Simulation summary

orthorhombic Li2In(010) surface [#63], Li-terminated, with Li beneath by r²SCAN => work function φ 2.77 eV
WMo3 [Immm], (011) surface, ending in Mo over W by r²SCAN => work function φ 3.82 eV